compound, space group, method, result
SnCs₂Se₃, C2/m, r2SCAN+rVV10, min. optical phonon freq. 15 1/cm; highest phonon frequency at Γ with the non-analytical term correction 283 1/cm; frequency of Cs vibrating in phase with its periodic images 55 1/cm
LiSc(CN2)2, P2/m, r2SCAN+rVV10, min. optical phonon freq. 157 1/cm; highest phonon frequency at Γ with the non-analytical term correction 2261 1/cm; total width of the hyperbolic bands 585 1/cm
TlC₂N₃, Imm2, r2SCAN+rVV10, min. optical phonon freq. 58 1/cm; highest phonon frequency at Γ with the non-analytical term correction 2268 1/cm; total width of the hyperbolic bands 174 1/cm; frequency of the softest polar mode 58 1/cm
NH₄NaI₂, P4̄2m, r2SCAN+rVV10, min. optical phonon freq. 25 1/cm; highest phonon frequency at Γ with the non-analytical term correction 3283 1/cm; frequency of Na vibrating in phase with its periodic images 86 1/cm